| compound | method | remark | result |
|---|---|---|---|
| ZnF2(100) [P4_2/mnm] grown on In2Ge2O7(111) [C2/m] | r²SCAN+rVV10 | - | separation work 1.30 J/m^2; shortest nearest-neighbour distance across the interface 1.97 angstrom; interfacial dipole energy 0.521 eV |
| Cmcm LaRh(111) on Fm-3m CaO(100) | r²SCAN+rVV10 | this method failed a lab check: work of separation | separation work 0.709 J/m^2 |